r²SCAN+rVV10 gives trigonal GeSi3C3Sn [P3m1, trigonal] a volume of 14 Å³ per atom.
WC predicts that rhombohedral CdCuGeSiO6 [R3, rhombohedral] has a density of states within about 0.2 eV of the Fermi level of 0.302 states/eV per atom, a spin polarisation near the Fermi level of -98.82 % and a largest spin moment on one atom of 0.570 μB.
PBE+U predicts that tetragonal Ca2FeO3F [P4/nmm, tetragonal] has a lattice constant a of 3.841 Å and a lattice constant c of 12.35 Å.
PET-OMAD-S (machine-learned potential) gives monoclinic Ta2WC3 [C2/m, monoclinic] a formation energy of -0.4 eV per atom.
PBEsol gives HfSiO4 [P-6m2] (+2% biaxial strain in the (10-10) plane) an energy relative to the unstrained cell of 6.550 meV/atom and a mean in-plane stress, positive in tension of 2.328 GPa.
Measurements on TiO2 (I41/amd) find a hole mass of 0.8 m_e (anatase, 298 K). PBEsol gives anatase TiO2 [I41/amd, tetragonal] a hole mass (harmonic mean over directions) of 1.404 m_e.
r²SCAN predicts that orthorhombic Ag6GaSb [Pmm2, orthorhombic] has a volume of 18 Å³ per atom.
PET-OMat-S (machine-learned potential) predicts that tetragonal NiCu2Ag [P4/mmm, tetragonal] has a bulk modulus of 142 GPa.
AM05 predicts that NaLiSc2Te4 [P4/mmm] has a lowest optical phonon at the zone centre (negative if imaginary) of -39.50 cm⁻¹.
PBE gives B3N2P [Imm2] (+3% shear strain between [001] and [100]) a mean distance to the nearest neighbour of 1.645 Å, a shortest distance from B to its first shell of neighbours of 1.599 Å and a longest distance from B to its first shell of neighbours of 1.702 Å.
LDA predicts that cubic Fe7Pd [Im-3m, cubic] has a density of 9.226 g/cm³, a mean distance to the nearest neighbour of 2.440 Å, a lattice constant a of 5.636 Å and a mean distance from the Pd site to its 8 nearest neighbours of 2.440 Å.
PBEsol predicts that tetragonal ordered Hf0.5Zr0.5SiO4 [I-4m2, tetragonal] (+1% (110) biaxial strain) has a volume of 11 Å³ per atom.
MACE-MPA-0 (machine-learned potential) predicts that trigonal PbSi3C4 [P3m1, trigonal] (+1.5% [11-20] uniaxial strain, lateral dimensions fixed) (remark: without LO-TO splitting) has a highest zone-center phonon frequency of 775 cm⁻¹.
HSE06@PBE gives rhombohedral LiAgTa2O6 [R32, rhombohedral] (+3% (0001) biaxial strain) a calculated band gap of 3.9 eV.
PBEsol predicts that orthorhombic ordered Hf1.5Ti0.5N [Amm2, orthorhombic] has a longest distance from N to its first shell of neighbours of 2.219 Å.
PBE gives tetragonal ordered Sc0.5In0.5N [P4/mmm, tetragonal] a shear modulus (Hill average) of 111.7 GPa, a Young's modulus (Hill average) of 276.9 GPa, an elastic constant C11 of 355.5 GPa, an elastic constant C12 of 66.99 GPa and an elastic constant C13 of 120.0 GPa.
PBEsol gives MnSe2O6 [P21/c] (-1.5% uniaxial strain along [001]) a net magnetic moment of 0.3 μB per atom.
PBE gives tetragonal Sc2ZnSn [P4/mmm, tetragonal] (at the lattice parameters of Sc2ZnPb) a density of states within about 0.2 eV of the Fermi level of 0.658 states/eV per atom and a mean Fermi velocity of 3.199 10⁵ m/s.
PET-OMAD-S (machine-learned potential) gives rhombohedral ordered PbS0.5Te0.5 [R-3m, rhombohedral] (+1% (11-20) biaxial strain) an energy relative to the unstrained cell of 1.484 meV/atom and a mean in-plane stress, positive in tension of 0.798 GPa.
PBEsol gives NaSbS3 [R3c] a volume of 22 Å³ per atom.
r²SCAN gives rhombohedral CTi3O8 [R3m, rhombohedral] a mean electron effective mass of 1.28 electron masses.
GFN1-xTB (tight binding) gives trigonal NbWS3Se [P3m1, trigonal] (remark: doubtful: the average over energy may be far from the value at the Fermi level itself, and can even change the other way) a density of states within about 0.2 eV of the Fermi level of 0.772 states/eV per atom.
PBEsol predicts that CsBaClI2 [Pmmm] has a volume of 49 Å³ per atom.
LDA (VWN) gives cubic CdO [Fm-3m, cubic] (remark: doubtful) a density of states within about 0.2 eV of the Fermi level of 0.053 states/eV per atom.
PBE predicts that Fe5CuSe6 [R-3] (+0.5% biaxial strain in the (0001) plane) has a density of states within about 0.4 eV of the Fermi level of 0.959 states/eV per atom, a spin polarisation near the Fermi level of -34.44 %, a largest spin moment on one atom of 2.582 μB, an energy relative to the unstrained cell of 0.385 meV/atom and a mean in-plane stress, positive in tension of 0.655 GPa.
GFN1-xTB (tight binding) predicts that SnSi3 [Fmm2] (+3% uniaxial strain along [001]) has a volume of 26 Å³ per atom.
PBE gives tetragonal KLaRu2O6 [P4/mmm, tetragonal] ([100]–[001] shear strain: +6.75%) a density of states within about 0.2 eV of the Fermi level of 0.705 states/eV per atom, an energy relative to the unstrained cell of 12.05 meV/atom and a shear stress of 4.629 GPa.
PBE+D3(BJ) gives orthorhombic LiHS [Pmc21, orthorhombic] (-3% [010] uniaxial strain, lateral dimensions fixed) an energy relative to the unstrained cell of 2.785 meV/atom and a uniaxial stress, positive in tension of -1.838 GPa.
PBEsol gives MnBi2Se4 [C2/m] (-0.5% biaxial strain in the (001) plane) (remark: doubtful: the gap is so narrow that the bands may be crossed or inverted) a calculated band gap of 0.1 eV.
PBEsol gives orthorhombic KAgAlF5 [Pmmm, orthorhombic] ([001]–[100] shear strain: +1.12%) a mean electron effective mass of 0.65 electron masses.
SevenNet-0 (machine-learned potential) predicts that monoclinic ordered AgGa0.5Al0.5O2 [Pc, monoclinic] has a bulk modulus of 101 GPa.
LDA predicts that orthorhombic ordered Sb2Se1.5S1.5 [Pmn21, orthorhombic] has a hole mass (harmonic mean over directions) of 1.141 m_e.